Calculated properties

## TiNb3Co8 (space group No. 115), -0.5% biaxial strain in the (001) plane
PBE results
cell length a: 4.719 angstrom
length of lattice vector c: 6.742 angstrom
ρ_calc: 8.826 g/cm^3
nearest-neighbor distance averaged over all atoms: 2.489 angstrom
shortest Ti–X distance (X in the first shell): 2.765 angstrom
maximum distance from Ti to its first-shell neighbors: 2.885 angstrom

## In2AlN3 (space group No. 44)
PBEsol results
mean atomic volume: 13.6 Å³/atom

## HfZrN2 (space group P-6m2)
PBEsol results
density of states within about 0.2 eV of the Fermi energy: 0.260 states/eV per atom
Hill-averaged shear modulus G_H: 163.9 GPa
Young's modulus (Voigt–Reuss–Hill average): 409.4 GPa
second-order elastic constant C11: 523.8 GPa
second-order elastic constant C12: 150.5 GPa
second-order elastic constant C13: 134.3 GPa

## ordered Mg0.5Cd0.5SnO3 (space group No. 146), +1.5% uniaxial strain along [0001]
PBEsol results
mean atomic volume: 12.2 Å³/atom